First-principles data

At the HSE12s level, CdIn2Mg2Zn (P-4m2) (remark: doubtful: the cell and its end members may not have kept one structure) shows an energy relative to the composition-weighted average of MgZnIn and MgCdIn in their F-43m forms of -3.400 meV atom⁻¹. At the vdW-DF-cx level, CdIn4Mg4Zn3 (P-43m) (remark: doubtful: it includes the strain energy of another functional's geometry) shows an energy relative to the composition-weighted average of MgZnIn and MgCdIn in their F-43m forms of 1.689 meV atom⁻¹.